r2SCAN+rVV10 gives Ag3Bi2Cs3 in No. 166 a shear modulus of 7 GPa and a Young modulus of 20 GPa. r2SCAN meta-GGA predicts that Sr3Ag3In8 in Immm has a shear modulus of 30 GPa and a Young modulus of 76 GPa. r2SCAN meta-GGA gives B2Co5MnTi2 in No. 127 a shear modulus of 137 GPa and a Young modulus of 338 GPa. r2SCAN meta-GGA gives GaGe3Sr3 in No. 44 a shear modulus of 33 GPa and a Young modulus of 80 GPa. r2SCAN+rVV10 predicts that Ag2Ga2STe3 in No. 5 has a shear modulus of 17 GPa and a Young modulus of 46 GPa. r2SCAN meta-GGA gives α-Zr2O(PO4)2 in C2/m a shear modulus of 50 GPa and a Young modulus of 125 GPa. r2SCAN meta-GGA predicts that Ni2SiP in Pbca has a shear modulus of 77 GPa and a Young modulus of 201 GPa. r2SCAN meta-GGA gives Te4Zr5 in No. 87 a shear modulus of 35 GPa and a Young modulus of 90 GPa. r2SCAN meta-GGA gives LaPt5 in P6/mmm a shear modulus of 76 GPa and a Young modulus of 203 GPa. r2SCAN meta-GGA predicts that α-NaAlO2 in R-3m has a shear modulus of 107 GPa and a Young modulus of 260 GPa. r2SCAN meta-GGA predicts that PaSc2 in No. 166 has a shear modulus of 35 GPa and a Young modulus of 89 GPa. r2SCAN meta-GGA predicts that ScCoPO in P4/nmm has a shear modulus of 52 GPa and a Young modulus of 137 GPa.